Computed values

We ran r²SCAN on Si diffusion along the coincidence interface of Ru(0001) with Ti-terminated TiN(111) (matched at 16:13 surface cells, rotated by 13.9°, TiN strained by 0.3% and 0.3%) (remark: this method missed its lab check; an idealized interface) and found that its Em of the Si–vacancy complex on Ru sites, ∥ [2-1-10] is 2.07 eV and its Em of the Si–vacancy complex on Ru sites, ∥ [01-10] is 2.07 eV.